Pt9ZnIn2 in P4/mmm | r²SCAN | n(Pt 5d) per atom summed over filled states 9.0 | centroid of the occupied Pt 5d PDOS (E_F = 0) -3.18 eV | n(Zn 3d) per atom summed over filled states 10 | centroid of the occupied Zn 3d PDOS (E_F = 0) -7.03 eV | n(In 5s) per atom summed over filled states 1.1 | centroid of the occupied In 5s PDOS (E_F = 0) -6.47 eV
YIrH6 in R-3m | r²SCAN | n(Y 4d) per atom summed over filled states 1.7 | yttrium 4d band centre (filled states only, valence band top at zero) -3.38 eV | n(Ir 5d) per atom summed over filled states 8.0 | iridium 5d band centre (filled states only, valence band top at zero) -2.69 eV | n(H 1s) per atom summed over filled states 1.2 | hydrogen 1s band centre (filled states only, valence band top at zero) -4.09 eV
AgNi3(HPO4)2(PO4) in C2/c | r²SCAN+U | n(P 3p) per atom summed over filled states 1.1 | phosphorus 3p band centre (filled states only, valence band top at zero) -6.22 eV | n(O 2p) per atom summed over filled states 5.1 | oxygen 2p band centre (filled states only, valence band top at zero) -4.05 eV
La4CuAu2Sb8 in I-42m | r²SCAN+rVV10 | n(Au 5d) per atom summed over filled states 9.6 | centroid of the occupied Au 5d PDOS (E_F = 0) -5.05 eV | n(Sb 5s) per atom summed over filled states 1.6 | centroid of the occupied Sb 5s PDOS (E_F = 0) -9.21 eV | n(Sb 5p) per atom summed over filled states 3.5 | centroid of the occupied Sb 5p PDOS (E_F = 0) -2.54 eV
TiNbZn in Fmm2 | r²SCAN | n(Ti 3d) per atom summed over filled states 3.0 | centroid of the occupied Ti 3d PDOS (E_F = 0) -1.38 eV | n(Nb 4d) per atom summed over filled states 4.5 | centroid of the occupied Nb 4d PDOS (E_F = 0) -1.83 eV | n(Zn 3d) per atom summed over filled states 9.9 | centroid of the occupied Zn 3d PDOS (E_F = 0) -7.30 eV
TiGaAl2 in I4/mmm | r²SCAN | n(Ti 3d) per atom summed over filled states 3.1 | centroid of the occupied Ti 3d PDOS (E_F = 0) -1.44 eV | n(Ga 4s) per atom summed over filled states 1.2 | centroid of the occupied Ga 4s PDOS (E_F = 0) -6.04 eV | n(Ga 4p) per atom summed over filled states 2.1 | centroid of the occupied Ga 4p PDOS (E_F = 0) -3.57 eV
BaAg2ZrS4 in I222 | r²SCAN+rVV10 | n(Ag 4d) per atom summed over filled states 9.8 | silver 4d band centre (filled states only, valence band top at zero) -4.45 eV | n(Ba 5p) per atom summed over filled states 6.0 | barium 5p band centre (filled states only, valence band top at zero) -13.56 eV | n(Zr 4d) per atom summed over filled states 2.7 | n(S 3p) per atom summed over filled states 4.9
Sr2FeSbO6 in P-1 | r²SCAN+U | n(Fe 3d) per atom summed over filled states 5.6 | iron 3d band centre (filled states only, valence band top at zero) -5.75 eV | n(Sb 5s) per atom summed over filled states 0.6 | antimony 5s band centre (filled states only, valence band top at zero) -8.28 eV | n(Sb 5p) per atom summed over filled states 1.0 | antimony 5p band centre (filled states only, valence band top at zero) -4.79 eV